{"formula": "melt-quenched amorphous InGaZnO4 (quench rate 270 K/ps)", "case": "O atom (neighbours Ga at 1.89 Å (which has 4 O), Zn at 1.92 Å (4 O), Zn at 2.12 Å (4 O), In at 2.29 Å (4 O); 3.18 Å from the defect) at an O vacancy (charge +1; the missing O was bonded to 2 In and 1 Zn; nearest metals Zn at 1.9 Å, In at 2.2 Å, In at 2.5 Å, Zn at 2.8 Å and Zn at 3.1 Å)", "xc": "LAK on r2SCAN geometries", "remark": "not checked against measurements; a learned potential made the glass; this form is never the stable one in HSE06", "¹⁷O isotropic hyperfine coupling constant [MHz]": -85.0, "oxygen-17 principal hyperfine parameter A of smallest magnitude [MHz]": -73.0, "¹⁷O hyperfine tensor eigenvalue of second-largest magnitude [MHz]": -73.0, "largest-magnitude principal value of the ¹⁷O hyperfine tensor [MHz]": -109}
{"formula": "amorphous multicomponent oxide with In, Ga and Zn cations in a mole ratio of 1:1:2", "case": "O atom (neighbours Zn at 1.88 Å (which has 3 O), Zn at 2.02 Å (4 O), In at 2.18 Å (5 O), Zn at 2.19 Å (4 O); 2.6 Å from the defect) at an O vacancy (charge +1; the missing O was bonded to 2 In and 2 Zn; nearest metals In at 2.0 Å, Zn at 2.0 Å, In at 2.5 Å, Zn at 2.6 Å and Zn at 3.5 Å)", "xc": "HSE06 on r2SCAN geometries", "remark": "not checked against measurements; a learned potential made the glass; this form is never the stable one in HSE06", "¹⁷O isotropic hyperfine coupling constant [MHz]": -23.2, "oxygen-17 principal hyperfine parameter A of smallest magnitude [MHz]": -15.8, "¹⁷O hyperfine tensor eigenvalue of second-largest magnitude [MHz]": -16.0, "largest-magnitude principal value of the ¹⁷O hyperfine tensor [MHz]": -37.8}
{"formula": "a-InGaO (In:Ga = 2:1)", "case": "O atom (neighbours Ga at 1.89 Å (which has 4 O), In at 2.16 Å (5 O), In at 2.31 Å (6 O), In at 2.35 Å (6 O); 2.71 Å from the defect) at an O vacancy (charge +1; the missing O was bonded to 1 In and 2 Ga; nearest metals Ga at 2.0 Å, In at 2.1 Å, Ga at 2.6 Å, Ga at 2.9 Å and In at 3.6 Å)", "xc": "r2SCAN", "remark": "not checked against measurements; a learned potential made the glass; the structure isn't a minimum in HSE06; it may ionize in a larger cell; this form is never the stable one in HSE06", "¹⁷O isotropic hyperfine coupling constant [MHz]": -48.5, "oxygen-17 principal hyperfine parameter A of smallest magnitude [MHz]": -43.5, "¹⁷O hyperfine tensor eigenvalue of second-largest magnitude [MHz]": -43.5, "largest-magnitude principal value of the ¹⁷O hyperfine tensor [MHz]": -58.6}
{"formula": "amorphous multicomponent oxide with In, Ga and Zn cations in a mole ratio of 4:2:3", "case": "O atom (neighbours Ga at 1.87 Å (which has 3 O), Zn at 2.07 Å (5 O), In at 2.12 Å (6 O), In at 2.31 Å (6 O); 3.12 Å from the defect) at an O vacancy (charge +1; the missing O was bonded to 1 In, 1 Ga and 1 Zn; nearest metals Ga at 1.9 Å, Zn at 2.3 Å, In at 2.6 Å, Zn at 3.0 Å and In at 3.5 Å)", "xc": "LAK on r2SCAN geometries", "remark": "not checked against measurements; a learned potential made the glass; it may ionize in a larger cell; this form is never the stable one in HSE06", "¹⁷O isotropic hyperfine coupling constant [MHz]": -46.2, "oxygen-17 principal hyperfine parameter A of smallest magnitude [MHz]": -36.5, "¹⁷O hyperfine tensor eigenvalue of second-largest magnitude [MHz]": -36.7, "largest-magnitude principal value of the ¹⁷O hyperfine tensor [MHz]": -65.4}
{"formula": "amorphous In-Ga oxide (In:Ga = 1:1)", "case": "O atom (neighbours In at 2.09 Å (which has 5 O), In at 2.12 Å (5 O), In at 2.14 Å (6 O); 2.78 Å from the defect) at an O vacancy holding two H (charge +1; as H2; the missing O was bonded to 3 Ga; nearest metals Ga at 1.8 Å, Ga at 2.2 Å, Ga at 2.3 Å, Ga at 3.3 Å and In at 3.4 Å)", "xc": "r2SCAN", "remark": "not checked against measurements; a learned potential made the glass; it may ionize in a larger cell; this form is never the stable one in HSE06", "¹⁷O isotropic hyperfine coupling constant [MHz]": -56.6, "oxygen-17 principal hyperfine parameter A of smallest magnitude [MHz]": -51.2, "¹⁷O hyperfine tensor eigenvalue of second-largest magnitude [MHz]": -51.3, "largest-magnitude principal value of the ¹⁷O hyperfine tensor [MHz]": -67.2}
{"formula": "amorphous In-Ga-Zn oxide (In:Ga:Zn = 1:1:4)", "case": "O atom (neighbours Zn at 1.90 Å (which has 4 O), Zn at 1.95 Å (4 O), Zn at 1.97 Å (4 O), Zn at 2.10 Å (4 O); 3.32 Å from the defect) at an O vacancy holding one H (charge 0; as H on metal; the missing O was bonded to 4 Zn; nearest metals Zn at 1.5 Å, Zn at 2.3 Å, Zn at 2.9 Å, Zn at 3.1 Å and Zn at 3.2 Å)", "xc": "r2SCAN", "remark": "not checked against measurements; a learned potential made the glass; it may ionize in a larger cell; this form is never the stable one in HSE06", "¹⁷O isotropic hyperfine coupling constant [MHz]": -46.1, "oxygen-17 principal hyperfine parameter A of smallest magnitude [MHz]": -39.7, "¹⁷O hyperfine tensor eigenvalue of second-largest magnitude [MHz]": -40.0, "largest-magnitude principal value of the ¹⁷O hyperfine tensor [MHz]": -58.7}
{"formula": "amorphous multicomponent oxide with In, Ga and Zn cations in a mole ratio of 1:2:1", "case": "O atom (neighbours Ga at 1.84 Å (which has 4 O), Ga at 1.92 Å (4 O), Zn at 2.02 Å (4 O); 2.56 Å from the defect) at interstitial H (charge 0; as H on metal; nearest metals Zn at 1.7 Å, Ga at 2.5 Å, Ga at 2.8 Å, Ga at 2.9 Å and In at 2.9 Å)", "xc": "r2SCAN", "remark": "a learned potential made the glass; this form is never the stable one in HSE06", "¹⁷O isotropic hyperfine coupling constant [MHz]": -25.3, "oxygen-17 principal hyperfine parameter A of smallest magnitude [MHz]": -14.7, "¹⁷O hyperfine tensor eigenvalue of second-largest magnitude [MHz]": -14.9, "largest-magnitude principal value of the ¹⁷O hyperfine tensor [MHz]": -46.4}
{"formula": "amorphous multicomponent oxide with In, Ga and Zn cations in a mole ratio of 1:4:1", "case": "O atom (neighbours Ga at 1.81 Å (which has 3 O), Ga at 1.93 Å (5 O), Zn at 2.07 Å (5 O), Ga at 2.28 Å (5 O); 3.01 Å from the defect) at an O vacancy (charge +1; the missing O was bonded to 2 Ga and 1 Zn; nearest metals Ga at 1.8 Å, Ga at 1.9 Å, Zn at 2.2 Å, Zn at 3.6 Å and Zn at 3.7 Å)", "xc": "r2SCAN", "remark": "not checked against measurements; a learned potential made the glass; this form is never the stable one in HSE06", "¹⁷O isotropic hyperfine coupling constant [MHz]": -22.5, "oxygen-17 principal hyperfine parameter A of smallest magnitude [MHz]": -12.5, "¹⁷O hyperfine tensor eigenvalue of second-largest magnitude [MHz]": -12.6, "largest-magnitude principal value of the ¹⁷O hyperfine tensor [MHz]": -42.5}
{"formula": "a-GaZnO (Ga:Zn = 5:1)", "case": "O atom (neighbours Ga at 1.83 Å (which has 4 O), Ga at 1.88 Å (3 O), Zn at 2.09 Å (4 O); 2.89 Å from the defect) at an O vacancy (charge +1; the missing O was bonded to 3 Ga; nearest metals Ga at 1.6 Å, Ga at 2.3 Å, Ga at 2.5 Å, Ga at 2.9 Å and Ga at 3.3 Å)", "xc": "LAK on r2SCAN geometries", "remark": "not checked against measurements; a learned potential made the glass; it may ionize in a larger cell; this form is never the stable one in HSE06", "¹⁷O isotropic hyperfine coupling constant [MHz]": -66.3, "oxygen-17 principal hyperfine parameter A of smallest magnitude [MHz]": -55.5, "¹⁷O hyperfine tensor eigenvalue of second-largest magnitude [MHz]": -55.6, "largest-magnitude principal value of the ¹⁷O hyperfine tensor [MHz]": -87.7}
{"formula": "a-GaZnO (Ga:Zn = 1:1)", "case": "O atom (neighbours Ga at 1.89 Å (which has 4 O), Ga at 1.91 Å (4 O), Zn at 1.99 Å (3 O), Zn at 2.18 Å (4 O); 3.34 Å from the defect) at an O vacancy (charge +1; the missing O was bonded to 2 Ga and 1 Zn; nearest metals Zn at 1.9 Å, Ga at 2.1 Å, Ga at 2.3 Å, Ga at 3.2 Å and Zn at 3.2 Å)", "xc": "r2SCAN", "remark": "not checked against measurements; a learned potential made the glass; it may ionize in a larger cell; this form is never the stable one in HSE06", "¹⁷O isotropic hyperfine coupling constant [MHz]": -91.0, "oxygen-17 principal hyperfine parameter A of smallest magnitude [MHz]": -85.0, "¹⁷O hyperfine tensor eigenvalue of second-largest magnitude [MHz]": -85.0, "largest-magnitude principal value of the ¹⁷O hyperfine tensor [MHz]": -103}
{"formula": "amorphous multicomponent oxide with In, Ga and Zn cations in a mole ratio of 1:3:2", "case": "O atom (neighbours Ga at 1.83 Å (which has 4 O), Ga at 1.94 Å (5 O), In at 2.17 Å (5 O); 3.33 Å from the defect) at an O vacancy (charge +1; the missing O was bonded to 2 In and 2 Zn; nearest metals In at 1.9 Å, In at 2.3 Å, Zn at 2.3 Å, Zn at 2.4 Å and Zn at 3.4 Å)", "xc": "HSE06 on r2SCAN geometries", "remark": "not checked against measurements; a learned potential made the glass; this form is never the stable one in HSE06", "¹⁷O isotropic hyperfine coupling constant [MHz]": -44.7, "oxygen-17 principal hyperfine parameter A of smallest magnitude [MHz]": -36.0, "¹⁷O hyperfine tensor eigenvalue of second-largest magnitude [MHz]": -36.2, "largest-magnitude principal value of the ¹⁷O hyperfine tensor [MHz]": -61.8}
{"formula": "a-GaZnO (Ga:Zn = 1:5)", "case": "O atom (neighbours Zn at 1.97 Å (which has 4 O), Zn at 1.98 Å (4 O), Zn at 2.02 Å (4 O), Zn at 2.05 Å (4 O); 2.67 Å from the defect) at interstitial H (charge 0; as H on metal; nearest metals Zn at 1.7 Å, Zn at 1.8 Å, Zn at 3.0 Å, Zn at 3.2 Å and Zn at 3.3 Å)", "xc": "LAK on r2SCAN geometries", "remark": "a learned potential made the glass; this form is never the stable one in HSE06", "¹⁷O isotropic hyperfine coupling constant [MHz]": -21.1, "oxygen-17 principal hyperfine parameter A of smallest magnitude [MHz]": -8.2, "¹⁷O hyperfine tensor eigenvalue of second-largest magnitude [MHz]": -8.3, "largest-magnitude principal value of the ¹⁷O hyperfine tensor [MHz]": -46.9}
{"formula": "a-InZnO (In:Zn = 2:1)", "case": "O atom (neighbours In at 2.10 Å (which has 4 O), In at 2.20 Å (6 O), In at 2.21 Å (5 O), In at 2.29 Å (6 O); 3.2 Å from the defect) at an O vacancy (charge +1; the missing O was bonded to 3 In; nearest metals In at 1.9 Å, In at 2.1 Å, In at 2.2 Å, Zn at 3.5 Å and Zn at 3.6 Å)", "xc": "LAK on r2SCAN geometries", "remark": "not checked against measurements; a learned potential made the glass; the structure isn't a minimum in HSE06; it may ionize in a larger cell; this form is never the stable one in HSE06", "¹⁷O isotropic hyperfine coupling constant [MHz]": -50.9, "oxygen-17 principal hyperfine parameter A of smallest magnitude [MHz]": -41.6, "¹⁷O hyperfine tensor eigenvalue of second-largest magnitude [MHz]": -41.8, "largest-magnitude principal value of the ¹⁷O hyperfine tensor [MHz]": -69.2}
{"formula": "a-InGaO (In:Ga = 1:5)", "case": "O atom (neighbours Ga at 1.88 Å (which has 4 O), Ga at 1.88 Å (3 O), Ga at 1.97 Å (5 O); 2.94 Å from the defect) at an O vacancy (charge +1; the missing O was bonded to 1 In and 2 Ga; nearest metals Ga at 1.8 Å, Ga at 2.0 Å, In at 2.1 Å, Ga at 3.6 Å and Ga at 3.6 Å)", "xc": "HSE06 on r2SCAN geometries", "remark": "not checked against measurements; a learned potential made the glass; this form is never the stable one in HSE06", "¹⁷O isotropic hyperfine coupling constant [MHz]": -40.2, "oxygen-17 principal hyperfine parameter A of smallest magnitude [MHz]": -30.5, "¹⁷O hyperfine tensor eigenvalue of second-largest magnitude [MHz]": -30.8, "largest-magnitude principal value of the ¹⁷O hyperfine tensor [MHz]": -59.4}
{"formula": "amorphous Ga2O3 (a-Ga2O3)", "case": "O atom (neighbours Ga at 1.87 Å (which has 4 O), Ga at 1.92 Å (5 O), Ga at 1.99 Å (6 O); 2.27 Å from the defect) at an O vacancy holding one H (charge 0; as H on metal; the missing O was bonded to 4 Ga; nearest metals Ga at 1.6 Å, Ga at 2.0 Å, Ga at 2.2 Å, Ga at 2.2 Å and Ga at 3.3 Å)", "xc": "r2SCAN", "remark": "not checked against measurements; a learned potential made the glass; it may ionize in a larger cell; this form is never the stable one in HSE06", "¹⁷O isotropic hyperfine coupling constant [MHz]": -39.5, "oxygen-17 principal hyperfine parameter A of smallest magnitude [MHz]": -30.3, "¹⁷O hyperfine tensor eigenvalue of second-largest magnitude [MHz]": -30.9, "largest-magnitude principal value of the ¹⁷O hyperfine tensor [MHz]": -57.3}
{"formula": "a-InZnO (In:Zn = 1:3)", "case": "O atom (neighbours Zn at 1.90 Å (which has 4 O), Zn at 1.92 Å (3 O), Zn at 2.13 Å (5 O), Zn at 2.16 Å (5 O); 3.42 Å from the defect) at an O vacancy (charge +1; the missing O was bonded to 1 In and 3 Zn; nearest metals Zn at 1.8 Å, Zn at 2.0 Å, Zn at 2.4 Å, In at 2.6 Å and Zn at 3.1 Å)", "xc": "HSE06 on r2SCAN geometries", "remark": "not checked against measurements; a learned potential made the glass; it may ionize in a larger cell; this form is never the stable one in HSE06", "¹⁷O isotropic hyperfine coupling constant [MHz]": -20.6, "oxygen-17 principal hyperfine parameter A of smallest magnitude [MHz]": -14.1, "¹⁷O hyperfine tensor eigenvalue of second-largest magnitude [MHz]": -14.4, "largest-magnitude principal value of the ¹⁷O hyperfine tensor [MHz]": -33.4}
{"formula": "amorphous multicomponent oxide with In, Ga and Zn cations in a mole ratio of 1:3:6", "case": "O atom (neighbours Zn at 2.09 Å (which has 4 O), Ga at 2.12 Å (4 O), In at 2.16 Å (5 O), Zn at 2.32 Å (5 O); 2.39 Å from the defect) at an O vacancy (charge +1; the missing O was bonded to 2 Ga and 1 Zn; nearest metals Ga at 1.5 Å, Ga at 1.6 Å, Zn at 3.0 Å, Zn at 3.1 Å and Zn at 3.5 Å)", "xc": "r2SCAN", "remark": "not checked against measurements; a learned potential made the glass; this form is never the stable one in HSE06", "¹⁷O isotropic hyperfine coupling constant [MHz]": -101, "oxygen-17 principal hyperfine parameter A of smallest magnitude [MHz]": -85.0, "¹⁷O hyperfine tensor eigenvalue of second-largest magnitude [MHz]": -86.0, "largest-magnitude principal value of the ¹⁷O hyperfine tensor [MHz]": -132}
{"formula": "a-GaZnO (Ga:Zn = 1:2)", "case": "O atom (neighbours Ga at 1.78 Å (which has 3 O), Zn at 1.93 Å (4 O), Zn at 1.99 Å (4 O); 2.95 Å from the defect) at an O vacancy (charge +1; the missing O was bonded to 2 Ga and 1 Zn; nearest metals Ga at 1.7 Å, Ga at 1.7 Å, Zn at 2.2 Å, Zn at 2.7 Å and Zn at 3.6 Å)", "xc": "LAK on r2SCAN geometries", "remark": "not checked against measurements; a learned potential made the glass; this form is never the stable one in HSE06", "¹⁷O isotropic hyperfine coupling constant [MHz]": -23.1, "oxygen-17 principal hyperfine parameter A of smallest magnitude [MHz]": -11.3, "¹⁷O hyperfine tensor eigenvalue of second-largest magnitude [MHz]": -11.7, "largest-magnitude principal value of the ¹⁷O hyperfine tensor [MHz]": -46.4}
{"formula": "a-GaZnO (Ga:Zn = 2:1)", "case": "O atom (neighbours Ga at 1.81 Å (which has 4 O), Zn at 1.89 Å (3 O), Zn at 1.96 Å (4 O); 3.1 Å from the defect) at an O vacancy (charge +1; the missing O was bonded to 2 Ga and 1 Zn; nearest metals Zn at 1.9 Å, Ga at 2.1 Å, Ga at 2.3 Å, Ga at 3.5 Å and Zn at 3.8 Å)", "xc": "r2SCAN", "remark": "not checked against measurements; a learned potential made the glass; this form is never the stable one in HSE06", "¹⁷O isotropic hyperfine coupling constant [MHz]": -53.7, "oxygen-17 principal hyperfine parameter A of smallest magnitude [MHz]": -43.3, "¹⁷O hyperfine tensor eigenvalue of second-largest magnitude [MHz]": -43.6, "largest-magnitude principal value of the ¹⁷O hyperfine tensor [MHz]": -74.2}
{"formula": "amorphous In-Zn oxide (In:Zn = 1:2)", "case": "O atom (neighbours Zn at 1.97 Å (which has 4 O), Zn at 2.00 Å (4 O), Zn at 2.02 Å (5 O), In at 2.09 Å (4 O); 3.1 Å from the defect) at an O vacancy (charge +1; the missing O was bonded to 2 In and 2 Zn; nearest metals In at 2.0 Å, Zn at 2.1 Å, In at 2.2 Å, Zn at 2.9 Å and Zn at 3.5 Å)", "xc": "r2SCAN", "remark": "not checked against measurements; a learned potential made the glass; it may ionize in a larger cell; this form is never the stable one in HSE06", "¹⁷O isotropic hyperfine coupling constant [MHz]": -40.1, "oxygen-17 principal hyperfine parameter A of smallest magnitude [MHz]": -33.6, "¹⁷O hyperfine tensor eigenvalue of second-largest magnitude [MHz]": -33.8, "largest-magnitude principal value of the ¹⁷O hyperfine tensor [MHz]": -52.8}